First-principles data

CsGa3Se5 in P21/c was studied in r2SCAN+rVV10, where its crystallographic density D_x equals 4.63 g/cm³, its E_compound − E_competing phases equals -13 meV per atom and its cohesive energy E_c equals 3.52 eV per atom.
NiSc4N3 in Cmcm was studied in r²SCAN, where its crystallographic density D_x equals 4.63 g/cm³, its E_compound − E_competing phases equals 51 meV per atom, its cohesive energy E_c equals 6.08 eV per atom and its DOS at the Fermi level equals 0.23 per eV per atom.
CsWO2F5 in C2 was studied in r2SCAN+rVV10, where its crystallographic density D_x equals 4.88 g/cm³, its E_compound − E_competing phases equals 96 meV per atom and its cohesive energy E_c equals 4.71 eV per atom.
Within r2SCAN+rVV10, AlGaSb2 in I-42d is found to have a crystallographic density D_x of 4.90 g/cm³, an E_compound − E_competing phases of 3 meV per atom and a cohesive energy E_c of 3.31 eV per atom.
IrTe2 in P-3m1 was studied in optB86b-vdW, where its crystallographic density D_x equals 10.10 g/cm³, its E_compound − E_competing phases equals 25 meV per atom and its DOS at the Fermi level equals 0.61 per eV per atom. As measured, IrTe2 (P-3m1) has a density of 10.3 g/cm³ (X-ray density).
Al4Os8Ge3Si6 in Cc was studied in GGA-PBEsol, where its crystallographic density D_x equals 11.20 g/cm³ and its E_compound − E_competing phases equals 14 meV per atom.
PtSe in R-3m was studied in rev-vdW-DF2, where its crystallographic density D_x equals 10.82 g/cm³ and its DOS at the Fermi level equals 0.611 per eV per atom.
Ba13O12 in Immm was studied in optB86b-vdW, where its crystallographic density D_x equals 5.95 g/cm³, its E_compound − E_competing phases equals 18 meV per atom and its DOS at the Fermi level equals 0.18 per eV per atom.
Within r2SCAN+rVV10, ClF8P in P-1 is found to have a crystallographic density D_x of 2.86 g/cm³, an E_compound − E_competing phases of -5 meV per atom and a cohesive energy E_c of 3.19 eV per atom.
Mn2Al8C5 in R-3m was studied in r²SCAN, where its crystallographic density D_x equals 3.25 g/cm³, its E_compound − E_competing phases equals 147 meV per atom, its cohesive energy E_c equals 4.98 eV per atom and its DOS at the Fermi level equals 0.10 per eV per atom.
NbLi2SbO6 in R3 was studied in r²SCAN, where its crystallographic density D_x equals 5.18 g/cm³ and its cohesive energy E_c equals 5.23 eV per atom.
Al2BiS4 in P4/nnc was studied in r²SCAN, where its crystallographic density D_x equals 3.75 g/cm³, its E_compound − E_competing phases equals -41 meV per atom and its cohesive energy E_c equals 4.07 eV per atom.